Formula & Case & Theory & Remark & Result \\
\hline
InGaZnO$_4$ quenched into the amorphous state at 3 K ps⁻¹ & Ga atom (with a share of the trapped electrons; neighbours O at 1.84, 1.86 and 1.92 Å; nearest metal In at 2.63 Å; 1.71 Å from the defect) at an O vacancy holding one H (charge -1; as H on metal; the missing O was bonded to 2 In, 1 Ga and 1 Zn; nearest metals Zn at 1.7 Å, Ga at 1.7 Å, In at 2.0 Å, In at 2.3 Å and Zn at 3.2 Å) & r²SCAN & such values missed their lab check; a learned potential made the glass; it may ionize in a larger cell; metals trap two of the electrons, and in HSE06 such forms are almost never as stable as charge +1 & ⁷¹Ga quadrupole coupling C_Q (eQV_zz/h) 13.6 MHz; electric field gradient asymmetry parameter 0.43 \\
A-type lanthanum oxide & Cr incorporated on the La sublattice & HSE06 & a charge may not be stable; this method missed its lab check on levels & free-to-bound emission linewidth at 300 K (hole capture in charge state 0) 0.83 eV \\